Crystal & Functional & Sc-Cl distance (reacting bond in the first reactant) [Å] & Sc-Cl Mayer bond order (reacting bond in the first reactant) & Hirshfeld charge on the Sc in the first reactant [e] & H-O distance (reacting bond in the second reactant) [Å] & H-O Mayer bond order (reacting bond in the second reactant) \\
\hline
gas-phase protolysis ScCp2Cl + CH3CH2OH → Sc(CH3CH2O)Cp2 + HCl & ωB97X-D3(BJ) & 2.37 & 1.00 & 0.44 & 0.96 & 0.98 \\